First-principles data

crystal	system	functional	largest substrate-atom displacement u_max at the instant the emitted WF gets clear [Å]
initially bare W(110), then modified (added F: 3.5 per nm²)	recoil ejection of WF from the surface, kick along the outward normal to the group WF as a whole with ligands that it shared with its neighbours, which has 10 W-W and 1 F-W bonds to the surface and whose W lies 1.57 Å below the highest atom, 0.85 nm² cell at 0 K, one trajectory after a recoil of 11.69 eV	r2SCAN molecular dynamics	1.23